Computed values

Formula  Case  Functional  Remark  Result
hydroxylated α-Al₂O₃ (0001) facet with bridge-bonded OH at a surface concentration of 15.3/nm²  C atom (in C9H17N2Zr; bonded to 3 H and N; one of 4 alike) of the adsorbed product of the step O-H* + ZrCp(NMe2)3 → O-Zr(C5H5)(NMe2)2* + HNMe2, adsorbed at an areal density of 0.73/nm²  HSE06 ΔSCF on r2SCAN+rVV10 geometries  its lab check passed, but had no case like this; the product may have lower forms  C 1s binding energy (referenced to the vacuum level of the adsorbate-free surface, calibrated to one measured line) 289.35 eV
CoSi₂(111) (bare, Si-Co-Si termination)  C atom (in CHO; bonded to H and O, and to Co of the surface) of reacted HCOOH (split into OH (on Si) and CHO (on Co and Si)), adsorbed at an areal density of 0.91/nm²  RPBE ΔSCF on r2SCAN+rVV10 geometries  its lab check passed, but had no case like this; other products may be lower  BE(C 1s) relative to the Fermi edge with single-line experimental calibration 284.81 eV
gaseous tris(acetylacetonato)aluminium (Al(acac)3)  C atom (bonded to H and 2 C; one of 3 alike), molecule in vacuo  PBEsol ΔSCF on r2SCAN+rVV10 geometries  its lab check passed, but lacked some of these elements  C 1s ionization potential (IP, relative to vacuum, aligned to one experimental line) 289.43 eV; shift in C 1s core ionisation energy relative to carbon attached to 4 H in CH₄ gas -1.41 eV
bare monoclinic HfO2(001)  C atom (in CH3; bonded to 3 H, and to Hf of the surface) of reacted AlMe3 (split into C2H6Al (on Hf and O) and CH3 (on Hf)), coverage 0.95 per nm²  HSE06 ΔSCF on r2SCAN+rVV10 geometries  its lab check passed, but had no case like this; the surface is metastable, as it has a lower form; other products may be lower  C 1s binding energy (referenced to the vacuum level of the adsorbate-free surface, calibrated to one measured line) 288.29 eV
gaseous 1-dimethylamino-2-propanol (Hdmap)  C atom (bonded to 3 H and N; one of 2 alike), isolated molecule  HSE06 ΔSCF on r2SCAN+rVV10 geometries  -  C 1s ionization potential (IP, relative to vacuum, aligned to one experimental line) 291.45 eV; shift in C 1s core ionisation energy relative to carbon attached to 4 H in CH₄ gas 0.61 eV
α-quartz SiO₂(0001) with a geminal silanol density of 9.7 nm⁻²  C atom (bonded to 3 H and Al; one of 2 alike) of intact adsorbed AlMe2Cl, adsorbed at an areal density of 0.70/nm²  r2SCAN ΔSCF on r2SCAN+rVV10 geometries  its lab check passed, but had no case like this  C 1s binding energy (referenced to the vacuum level of the adsorbate-free surface, calibrated to one measured line) 288.53 eV
gaseous N,N-dimethylpropylamine (NMe2Pr)  C atom (bonded to 3 H and C), isolated molecule  r2SCAN ΔSCF on r2SCAN+rVV10 geometries  -  C 1s ionization potential (IP, relative to vacuum, aligned to one experimental line) 290.30 eV; shift in C 1s core ionisation energy relative to carbon attached to 4 H in CH₄ gas -0.54 eV; initial-state contribution to the carbon 1s chemical shift from carbon with 4 bonded hydrogen neighbours in CH₄ vapour 0.05 eV; final-state effect on the C 1s core-electron binding energy shift from C bonded to 4 H in gaseous CH₄ -0.59 eV
clean W(110)  C atom (bonded to 3 H and C) of intact adsorbed acetic acid, adsorbed at an areal density of 0.88/nm²  PBEsol ΔSCF on r2SCAN+rVV10 geometries  its lab check passed, but had no case like this; at best metastable, as a reacted form is lower  BE(C 1s) relative to the Fermi edge with single-line experimental calibration 284.83 eV